With DFT (r2SCAN), we obtain for NbRh<sub>4</sub>Ge [P4/mmm, #123] a volume of 14 Å³ per atom.